Computed values

| compound | system | method | remark | result |
|---|---|---|---|---|
| low-density amorphous InGaZnO4 (5.53 g/cm³) | O atom (bonded to 2 In and 2 Zn; 3.40 Å from the defect) at an O vacancy (charge +2; the missing O was bonded to 2 In and 1 Ga; nearest metals In at 2.5 Å, Ga at 3.0 Å, In at 3.0 Å, Zn at 3.1 Å and In at 3.3 Å) | DFT-r2SCAN | not checked against measurements; a learned potential made the glass; without the cell's charged background, about 0.2 eV higher per unit of positive charge; with the core hole its sign may differ | O 1s binding energy shift in the initial-state approximation, relative to the O mean in the pristine film -0.16 eV; defect-induced initial-state shift in the O 1s binding energy of the same atom 0.21 eV |
| α-cristobalite SiO2(101) with 4.9 single silanols per nm² | V atom (in C6H14O3V; bonded to 3 O, and to O of the surface) of the adsorbed product of the step O-H* + VO(OiPr)3 → O-VO(OiPr)2* + iPrOH, coverage 0.61 per nm² | PBEsol ΔSCF on r2SCAN+rVV10 geometries | not checked against measurements; the product may have lower forms; less sure for a transition metal in a compound | core-level V 2p3/2 binding-energy shift (relative to V bonded to 4 O in gaseous VO(OiPr)3) 0.62 eV |